{"formula": "Sc2RuSn", "sg": "#123", "case": "(110) slab, 4.5 Å thick film", "xc": "vdW-DF-cx", "remark": "doubtful: it includes the strain energy of another functional's geometry", "surface energy [J m⁻²]": 1.5}
{"formula": "LaSc2Ga2", "sg": "#139", "case": "(100) slab, 6.6 Å thick film", "xc": "HSE06", "remark": "doubtful: it includes the strain energy of another functional's geometry", "surface energy [J m⁻²]": 1.3}
{"formula": "Fe3Pt", "sg": "#139", "case": "(100) slab, 5.5 Å thick film", "xc": "HISS", "remark": "doubtful: it includes the strain energy of another functional's geometry", "surface energy [J m⁻²]": 1.7}
{"formula": "Ti2Pt3Zn2", "sg": "#166", "case": "(0001) slab, 13.2 Å thick film", "xc": "optB88-vdW", "remark": "doubtful: it includes the strain energy of another functional's geometry", "surface energy [J m⁻²]": 0.9}
{"formula": "LaAuZn2", "sg": "Cmcm", "case": "(001) surface, 13.5 Å film", "xc": "BEEF-vdW", "remark": "doubtful: it includes the strain energy of another functional's geometry", "surface energy [J m⁻²]": 1.0}
{"formula": "Ga4N3As", "sg": "#8", "case": "(010) slab, 8.4 Å thick film", "xc": "HSEsol", "remark": "doubtful: it includes the strain energy of another functional's geometry", "surface energy [J m⁻²]": 0.6}
{"formula": "Cr3Pd7", "sg": "#12", "case": "(110) slab, 14.9 Å thick film", "xc": "r²SCAN", "remark": "not the ground state", "surface energy [J m⁻²]": 1.8}
{"formula": "Hf4NbC2N3", "sg": "#8", "case": "(010) slab, 9.0 Å thick film", "xc": "vdW-DF3-opt1", "remark": "doubtful: it includes the strain energy of another functional's geometry", "surface energy [J m⁻²]": 1.9}